We ran GGA-PBE on AlIn₃BP₅ (Cm) (remark: doubtful: the cell and its end members may not have kept one structure) and found that its energy of mixing ΔE_mix (reference states: In₄BP₅ and Al₄BP₅, both in space group Cm) is 6.218 meV atom⁻¹. When a neutral N interstitial in theta-TaN (P-6m2) (36-atom cell) is calculated with DFT-LDA, the density of states within about 0.4 eV of the Fermi energy is 0.114 states/eV per atom. When In₃P₂As (I-4m2) is calculated with GGA-PBEsol (remark: doubtful: the gap is so narrow that the bands may be inverted), the me* is 0.02 mₑ. We ran DFT-LDA on a sheet of zirconium titanium telluride ZrTiTe₄ (P2/m) (1L) (remark: doubtful: it includes the strain energy of another functional's geometry) and found that its formation energy per atom is -0.7 eV/atom. When a neutral native phosphorus interstitial in indium gallium aluminum phosphide In₂GaAl₂P₅ (I-4m2) (30-atom host supercell, chemical potentials taken from the elemental phases) is calculated with PET-OMat-S+D3(BJ) (machine-learned potential), the defect formation energy is 2.8 eV. When a (010) slab of CaPtGa intermetallic (Pnma) (4.4-Å-thick slab) is calculated with r2SCAN+SOC (remark: doubtful), the density of states within about 0.2 eV of the Fermi energy is 0.341 states/eV per atom. When a (11-20) slab of HfZr intermetallic (P-6m2) (4.8-Å-thick slab) is calculated with r²SCAN (remark: doubtful: it includes the strain energy of another functional's geometry), the surface formation energy is 1.8 J/m². We ran PET-OMAD-S (machine-learned potential) on WSiC₂ (P6₃mc) and found that its elastic tensor component C44 is 48.33 GPa. When the (111) surface of Mg3Cd (Pm-3m) (5.0 Å film) is calculated with GGA-PBE, the WF is 3.8 eV. In the lab, Mg (P63/mmc) shows a mean surface energy of 0.79 J/m². We ran EAM (force field) on the Mg(0001) surface (R-3m) (13.1-Å-thick slab) and found that its surface formation energy is 0.4 J/m². We ran r2SCAN+D3(BJ)-ATM on Cd substituting for Sc (6-fold site) in ScGaO3 (Cm) (1 in 6) and found that its net spin magnetisation per cell is 1 μ_B and its largest single-site spin moment (m_max) is 0.226 μ_B. We ran GGA-PBEsol on the antifluorite Mg₂Pb(111) surface (15.9-Å-thick slab) and found that its WF is 3.3 eV. When the (11-20) surface of Pb2SnS2Se (P3m1) (6.4 Å film) is calculated with HSEsol, the computed smallest valence-to-conduction band gap at the same k-point is 1.121 eV. We ran MACE-MPA-0 (machine-learned potential) on the monoclinic InGaO₃(100) surface (C2/m) (19.1-Å-thick slab) and found that its surface formation energy is 0.4 J/m². We ran r²SCAN on the Cd₅S₂Se₂Te(100) surface (Imm2) (4.3-Å-thick slab) and found that its electron affinity χ is 3.6 eV. When the fcc Tc(001) surface (7.7-Å-thick slab) is calculated with GGA-PBE, the surface formation energy is 3.0 J/m². When Al₂AsP (P-4m2) is calculated with vdW-DF-cx, the V/N is 22 Å3/atom. We ran PET-MAD-S 1.6 (machine-learned potential) on GeSc₂Te₄ (I-4m2) and found that its V/N is 30 Å3/atom. We ran EAM (force field) on a (100) slab of Pd₂Au₃Ag intermetallic (C2/m) (6.9-Å-thick slab) and found that its surface formation energy is 1.1 J/m². We ran PBE+D3(BJ) on the hafnium tin platinum sulfide HfSnPt₂S₈ (C2/m) and found that its volumetric mass density is 6.480 g/cm3, its average nearest-neighbour interatomic distance is 2.433 Å, its cell parameter a is 10.95 Å, its b is 7.238 Å, its cell parameter along the c axis is 8.191 Å and its β (conventional cell) is 131.8 degrees. We ran r²SCAN on a neutral missing phosphorus atom in InSnPBr (R3m) (28 atoms per supercell) and found that its density of states within about 0.4 eV of the Fermi energy is 0.281 states/eV per atom. When the (001) surface of C49 TiSi2 (Cmcm) (7.2 Å film) is calculated with BLYP (remark: doubtful: it includes the strain energy of another functional's geometry), the surface formation energy is 1.1 J/m². Experiment gives CdS (P63mc) an ionisation energy of 7.21 eV. When the rock-salt CdS(001) surface (8.1-Å-thick slab) is calculated with LAK, the valence band maximum below the vacuum level is 5.3 eV. When a sheet of tungsten molybdenum selenide WMoSe₄ (Pmma) (2-layer) is calculated with GLLB-SC (remark: doubtful), the me* is 0.71 mₑ. When a neutral missing phosphorus atom (site 3 of 6) in Al₅InGa₂P₆As₂ (P1) (32 atoms per supercell) is calculated with r²SCAN (remark: doubtful), the net spin magnetisation per cell is 0.333 μ_B and the largest single-site spin moment (m_max) is 0.046 μ_B. When the indium gallium arsenide In₅GaAs₆ (Pm) is calculated with DFT-LDA, the V/N is 27 Å3/atom. Measurements on SiO2 (quartz, P3121) find a mean surface energy of 0.78 J/m² (powder). When a (0001) slab of quartz (SiO₂) (P3₁21) (9.1-Å-thick slab) is calculated with GGA-PBE (remark: doubtful: it includes the strain energy of another functional's geometry), the surface formation energy is 2.3 J/m². We ran GGA-PBEsol on Tl₃NSe₂S (Cm) (remark: doubtful: it includes the strain energy of another functional's geometry) and found that its formation energy per atom is 0.1 eV/atom. We ran GGA-PBE on the cadmium mercury zinc sulfide Cd₂HgZn₂S₅ (R3m) and found that its cell parameter a is 4.054 Å and its cell parameter along the c axis is 50.22 Å. We ran GGA-PBEsol on a sheet of HfSeTe (P3m1) (3-layer) (remark: doubtful) and found that its WF is 4.9 eV. Experiment gives PbS (Fm-3m) an electron affinity of 4.6 eV (300 K). We ran HSE on the B1 PbS(001) surface (17.7-Å-thick slab) and found that its electron affinity χ is 3.2 eV. When a neutral O vacancy (next to 1 Fe and 1 Nb) in Ba2FeNbO6 (P4/mmm) (30-atom cell) is calculated with GGA-PBEsol (remark: not the ground state), the density of states within about 0.4 eV of the Fermi energy is 0.245 states/eV per atom, the spin polarization around the Fermi energy is -55.89 %, the net spin magnetisation per cell is 10.85 μ_B and the largest single-site spin moment (m_max) is 3.461 μ_B.